| compound | space group | functional | result |
|---|---|---|---|
| Rb3Sc3TiSe8 | R-3m | r²SCAN+rVV10 | mean Bader charge (Rb) 0.80 e; mean Bader charge (Sc) 1.81 e; mean Bader charge (Ti) 1.79 e; mean Bader charge (Se) -1.20 e |
| AlNb4Te4Se4 | F-43m | r²SCAN+rVV10 | mean Bader charge (Al) 2.01 e; mean Bader charge (Nb) 1.32 e; mean Bader charge (Te) -0.99 e; mean Bader charge (Se) -0.83 e |
| La2CuGa3Al4 | P-4m2 | r2SCAN | mean Bader charge (La) 1.40 e; mean Bader charge (Cu) -1.25 e; mean Bader charge (Ga) -1.88 e; mean Bader charge (Al) 1.03 e |
| Ce2Fe12P7 | P-6 | r2SCAN | mean Bader charge (Ce) 1.47 e; mean Bader charge (Fe) 0.29 e; mean Bader charge (P) -0.92 e |
| YCuGeTe3 | Pnma | r²SCAN+rVV10 | mean Bader charge (Y) 1.82 e; mean Bader charge (Cu) 0.09 e; mean Bader charge (Ge) 0.41 e; mean Bader charge (Te) -0.77 e |
| Mg6Ir | Cmcm | r2SCAN | mean Bader charge (Ir) -5.88 e |
| TlZnInBr4 | P21/m | r²SCAN+rVV10 | mean Bader charge (Tl) 0.71 e; mean Bader charge (Zn) 0.99 e; mean Bader charge (In) 0.77 e; mean Bader charge (Br) -0.62 e |
| TiV | P2_1/m | r2SCAN | mean Bader charge (Ti) 0.46 e; mean Bader charge (V) -0.46 e |